DFT results

Formula, Symmetry, System, Theory, Surface energy per unit area [J/m²]
BiHf4AsP2 (11-20) surface, "P-6m2, #187", film 9.3 angstroms in thickness, DFT (PBEsol), 1.80